{"compound": "GaInPt2", "space_group": "No. 123", "method": "optPBE-vdW", "density of states within about 0.2 eV of the Fermi level [states/eV per atom]": 0.400}
{"compound": "Cu3Ti2Hf", "space_group": "No. 164", "system": "cell parameters taken from HfTi2Zn3", "method": "PBEsol+SOC", "density of states within about 0.2 eV of the Fermi level [states/eV per atom]": 0.891, "largest spin moment on one atom [μB]": 0.743, "largest orbital moment on one atom, in size [μB]": 0.017}
{"compound": "SnCoLa3", "space_group": "No. 221", "system": "biaxially strained by +1.6% in the (111) plane", "method": "HSE06", "density of states within about 0.2 eV of the Fermi level [states/eV per atom]": 0.595, "energy relative to the unstrained cell [meV/atom]": 4.970, "mean in-plane stress, positive in tension [GPa]": 1.663}
{"compound": "Al2C", "space_group": "No. 164", "system": "cell parameters taken from Al2B", "method": "HSE06", "density of states within about 0.2 eV of the Fermi level [states/eV per atom]": 0.314}
{"compound": "V2TiZrSi2", "space_group": "No. 99", "system": "cell parameters taken from ZrTiTa2Si2", "method": "r²SCAN-L", "density of states within about 0.2 eV of the Fermi level [states/eV per atom]": 0.628}
{"compound": "Cu2AgPd3", "space_group": "No. 164", "system": "under +1.2% shear between [11-20] and [0001]", "method": "PBEsol", "density of states within about 0.2 eV of the Fermi level [states/eV per atom]": 0.484, "energy relative to the unstrained cell [meV/atom]": 0.329, "shear stress [GPa]": 0.638}
{"compound": "Al5RhY", "space_group": "No. 123", "method": "BLYP", "density of states within about 0.2 eV of the Fermi level [states/eV per atom]": 0.275}
{"compound": "SnZn5Si", "space_group": "No. 123", "method": "HISS", "density of states within about 0.2 eV of the Fermi level [states/eV per atom]": 0.242}